Simulation summary

Compound; Symmetry; Theory; Remark; ΔE_mix vs. Fm-3m PbS and Fm-3m SnS [meV/atom]
Sn3PbS4; Pm-3m; HSE06; doubtful: it includes the strain energy of another functional's geometry; 2.062
SnPb3S4; Pm-3m; SevenNet-0 (machine-learned potential); doubtful: the cell and its end members may not have kept one structure; 2.670
PbSnS2; P4/mmm, No. 123; LDA (VWN); doubtful: it includes the strain energy of another functional's geometry; 8.192